Simulation summary

DSH run on indium orthovanadate-V finished: calculated maximum gap around the Fermi energy = 4.022 eV, calculated HOMO-LUMO energy gap ΔEHL = 4.022 eV
r2SCAN run on Rb2Sb2Al2O7 (P-3m1, No. 164), point defect S_{O} (5-fold site), 1 out of 14 finished: calculated maximum gap around the Fermi energy = 3.407 eV, calculated HOMO-LUMO energy gap ΔEHL = 3.407 eV